Crystal; Space group; Case; Method; Remark; Result
AlB2-type YSi2; -; point defect Mg_Si, sublattice concentration 1/16; v2-sregTM; -; density of electronic states g(E) within roughly 0.4 eV on either side of the Fermi level 0.470 states/eV per atom
SrAlSi2; P-3m1; -; r2SCAN+SOC; -; density of electronic states g(E) within roughly 0.4 eV on either side of the Fermi level 0.170 states/eV per atom
Fe4RhPd4; I4/mmm; -; r²SCAN; -; "density of electronic states g(E) within roughly 0.4 eV on either side of the Fermi level 0.739 states/eV per atom; near-E_F spin polarization -60.25 %; largest atomic spin magnetic moment 3.323 μ_B"
Zr3In; P6_3/mmc; point defect Cd_In (site 2 of 2), sublattice concentration 1/8; r2SCAN+SOC; -; density of electronic states g(E) within roughly 0.4 eV on either side of the Fermi level 0.928 states/eV per atom
Ta5Ti3C8; C222; neutral Ti-on-Ta antisite (site 2 of 4), 32-atom cell; HISS; -; density of electronic states g(E) within roughly 0.4 eV on either side of the Fermi level 0.224 states/eV per atom
Ba6RhPd2Au; R3; Pt substituting for Rh, 1 in 4; TM; -; density of electronic states g(E) within roughly 0.4 eV on either side of the Fermi level 0.640 states/eV per atom
TiRhAl5; P4/mmm; neutral point defect V_Rh, 28-atom supercell; r²SCAN; -; density of electronic states g(E) within roughly 0.4 eV on either side of the Fermi level 0.400 states/eV per atom
Mg14GaSn; P4/mmm; -; LAK; -; density of electronic states g(E) within roughly 0.4 eV on either side of the Fermi level 0.374 states/eV per atom
Zr2CoS4; Cm; P substituting for S (site 4 of 4), 5% P; r²SCAN; -; "density of electronic states g(E) within roughly 0.4 eV on either side of the Fermi level 0.222 states/eV per atom; near-E_F spin polarization -62.90 %; M_tot per cell 6.025 μ_B; largest atomic spin magnetic moment 1.708 μ_B"
AuAl; Cmcm; point defect Cd_Al, sublattice concentration 1/12; HSE; -; density of electronic states g(E) within roughly 0.4 eV on either side of the Fermi level 0.228 states/eV per atom
Zr2VPdN; P4/mmm; -; BEEF-vdW; doubtful: the cells may be in different spin or electronic states, so their differences needn't come from the stated change; density of electronic states g(E) within roughly 0.4 eV on either side of the Fermi level 0.893 states/eV per atom
Sr2BiF2; I4/mmm; neutral point defect Bi_i, 25-atom supercell; AM05; -; density of electronic states g(E) within roughly 0.4 eV on either side of the Fermi level 0.173 states/eV per atom
Ti3AuC; Pm-3m; O substituting for C, 1 in 8; AM05; -; density of electronic states g(E) within roughly 0.4 eV on either side of the Fermi level 0.755 states/eV per atom
AgCu3Al2; P3m1; -; r2SCAN+SOC; -; density of electronic states g(E) within roughly 0.4 eV on either side of the Fermi level 0.281 states/eV per atom
Sc2CuAl; P4/mmm; point defect Zr_Sc, with 6.25% zirconium; r²SCAN; -; density of electronic states g(E) within roughly 0.4 eV on either side of the Fermi level 0.639 states/eV per atom
Sr2Zn3SnGe4; P-4m2; neutral point defect Zn_Ge (site 1 of 3), 30-atom supercell; HSE; -; density of electronic states g(E) within roughly 0.4 eV on either side of the Fermi level 0.230 states/eV per atom
Y6AuSe5; C2/m; point defect P_Se (site 3 of 3), with 6.67% phosphorus; GGA-PBEsol; -; density of electronic states g(E) within roughly 0.4 eV on either side of the Fermi level 0.403 states/eV per atom
ordered Zr0.5Ti0.5As; P6_3mc; point defect Mn_Ti, sublattice concentration 1/8; GGA-PBEsol; -; "density of electronic states g(E) within roughly 0.4 eV on either side of the Fermi level 0.469 states/eV per atom; near-E_F spin polarization 8.88 %; M_tot per cell 3.791 μ_B; largest atomic spin magnetic moment 3.364 μ_B"
Ti3PtC2; P6_3/mmc; neutral point defect V_C, 48-atom supercell; r²SCAN; -; density of electronic states g(E) within roughly 0.4 eV on either side of the Fermi level 0.541 states/eV per atom
TaNb2VN4; P-6m2; neutral point defect Vac_V, 32-atom supercell; r2SCAN+rVV10; -; "density of electronic states g(E) within roughly 0.4 eV on either side of the Fermi level 0.290 states/eV per atom; near-E_F spin polarization 34.42 %; M_tot per cell 1.551 μ_B; largest atomic spin magnetic moment 0.538 μ_B"
Co3Si; P6_3/mmc; point defect Ge_Si, sublattice concentration 1/6; mBEEF; -; density of electronic states g(E) within roughly 0.4 eV on either side of the Fermi level 0.888 states/eV per atom
PbRu2ZrO6; R3; Ag substituting for Pb, 1 in 4; vdW-DF2; -; "density of electronic states g(E) within roughly 0.4 eV on either side of the Fermi level 0.579 states/eV per atom; near-E_F spin polarization -40.53 %; M_tot per cell 8.92 μ_B; largest atomic spin magnetic moment 0.875 μ_B"
rock-salt YP; -; -; WC; -; density of electronic states g(E) within roughly 0.4 eV on either side of the Fermi level 0.111 states/eV per atom
MnFePd2Ni4; Pm; point defect Pt_Pd (site 2 of 4), with 25% platinum; r²SCAN; -; "density of electronic states g(E) within roughly 0.4 eV on either side of the Fermi level 0.511 states/eV per atom; near-E_F spin polarization -44.52 %; M_tot per cell 20.98 μ_B; largest atomic spin magnetic moment 3.901 μ_B"
Zr8C3N4; C2/m; neutral point defect C_N (site 2 of 3), 30-atom supercell; GGA-PBEsol; -; density of electronic states g(E) within roughly 0.4 eV on either side of the Fermi level 0.258 states/eV per atom
ScHf4In5; P4/mmm; -; r²SCAN; -; density of electronic states g(E) within roughly 0.4 eV on either side of the Fermi level 0.618 states/eV per atom
Ca6AgGa5; Cmmm; -; GGA-PBEsol; -; density of electronic states g(E) within roughly 0.4 eV on either side of the Fermi level 0.478 states/eV per atom
Sr2PtNi3Ge4; P-4m2; neutral Sr interstitial, 30-atom cell; GGA-PBEsol; -; density of electronic states g(E) within roughly 0.4 eV on either side of the Fermi level 0.465 states/eV per atom
V2W2CN3; Fmm2; neutral point defect Vac_V, 24-atom supercell; r²SCAN; -; density of electronic states g(E) within roughly 0.4 eV on either side of the Fermi level 0.266 states/eV per atom
CaNi2SiAs; I4mm; neutral point defect As_i, 25-atom supercell; HSE03; -; density of electronic states g(E) within roughly 0.4 eV on either side of the Fermi level 0.338 states/eV per atom
La3ZnIn2; P-3m1; -; HISS; -; density of electronic states g(E) within roughly 0.4 eV on either side of the Fermi level 0.608 states/eV per atom
Ba2Au3Si; Pmm2; neutral point defect V_Si, 24-atom supercell; DFT-LDA; -; density of electronic states g(E) within roughly 0.4 eV on either side of the Fermi level 0.525 states/eV per atom